Calculated properties

Q: What does r2SCAN give for ZnPd6Sc (P4/mmm)?
A: The C_abs/V of a small sphere in water (400–700 nm) is 12 μm²/μm³ and the C_abs/V of a small sphere in water (700–1350 nm) is 5.9 μm²/μm³.

Q: What does r2SCAN give for PdVTa (P4/nmm)?
A: The cell volume per atom is 15.4 Å3/atom.

Task: estimate the r2SCAN result for Sc2GeO5 (C2/c).
Answer: bulk modulus 129 GPa

Q: What does r2SCAN give for Ni9ZrLa2 (R-3m)?
A: The C_abs/V of a small sphere in water (400–700 nm) is 14 μm²/μm³ and the C_abs/V of a small sphere in water (700–1350 nm) is 3.8 μm²/μm³.

Task: estimate the r2SCAN result for CrNbGe (Pnma).
Answer: TN 1410 K, magnetic transition temperature (MFA) 2030 K, Curie–Weiss temperature -777 K, energy span of the magnon dispersion 495 meV and largest spin-wave velocity 120 km s⁻¹

Task: estimate the r2SCAN result for RhCaSr3O6 (R-3c).
Answer: effective density of states for holes at T = 300 K 1.8e+20 cm⁻³, spacing between the uppermost valence band and the next one of like spin 0.03 eV and separation of the valence-band edges of the two spin channels 0.17 eV

Task: estimate the r2SCAN result for CrMoNb2 (P4/mmm).
Answer: average net Bader charge per Nb atom 0.46 e, average net Bader charge per Mo atom -0.63 e and average net Bader charge per Cr atom -0.29 e

Task: estimate the r2SCAN result for AlGaZnO4 (Imma).
Answer: effective mass of electrons 0.32 mₑ

Q: What does r2SCAN give for FeZrC (P-62m)?
A: The average Bader volume of Zr is 11.7 Å^3, the average Bader volume of Fe is 11.3 Å^3 and the average Bader volume of C is 11.7 Å^3.

Q: What does r2SCAN give for Lu3B5O12 (Pmna)?
A: The Lu 5d orbital occupancy per atom is 1.1, the mean energy of the filled lutetium 5d states measured from the valence band edge is -3.26 eV, the Lu 4f orbital occupancy per atom is 14, the mean energy of the filled lutetium 4f states measured from the valence band edge is -1.87 eV, the B 2p orbital occupancy per atom is 1.0 and the mean energy of the filled boron 2p states measured from the valence band edge is -5.58 eV.

Q: What does r2SCAN give for CuLiGeF6 (P-31c)?
A: The effective mass of electrons is 0.59 mₑ.

Q: What does r²SCAN+rVV10 give for Sr2TeSe (R-3m)?
A: The K/μ is 1.54, the longitudinal speed of sound is 4.03 km s⁻¹, the shear wave velocity is 2.38 km s⁻¹, the average sound speed v_avg is 2.63 km s⁻¹, the TD is 243 K and the minimum lattice thermal conductivity is 0.47 W m-1 K-1.